{"compound": "3R-InSe", "method": "HSE06+D3", "calculated Eg [eV]": 1.22, "experimental value": "band gap = 1.32 eV (rhombohedral, indirect)"}